First-principles data

## F-terminated Si(100)-(2×1) (one F per dimer atom), etch step F2(g) → F (on a further Si and a further Si) + F (on the site's neighbour Si), with the surface's Si-Si parted (the first reaction of F2 near the Si-Si dimer bond of (*Si)2(*SiF)SiF; biaxially strained by -2%), 1.14 nm² surface cell
r2SCAN+rVV10 results
remark: not checked against measurements
energy of adsorption before reaction (negative = favourable): -0.14 eV
ΔE (separated reactants → product): -6.74 eV

## amorphous SiO2 with a surface OH concentration of 4.1 × 10¹⁴ cm⁻², etch step (*O)2Si(OH)2 + HCl(g) → (*O)2SiCl(OH) + H2O(g) (HCl replacing OH), at one SiO₄ unit with initial-state Si–O distances of 1.60, 1.63, 1.64 and 1.64 Å, lateral cell area 1.45 nm²
HSE06-D3(BJ)//r2SCAN+rVV10 results
remark: not checked against measurements; one patch of a glass that a learned potential made; one site of one small amorphous model; the surface is metastable, as it has a lower form
adsorption energy of the reactant in the initial state, negative when bound: -0.36 eV
energy of the separated products relative to the separated reactants: 0.28 eV
reaction energy from the separated reactants to the adsorbed products, before desorption: 0.29 eV
energy of the desorbed gaseous product relative to its adsorbed state: 0.00 eV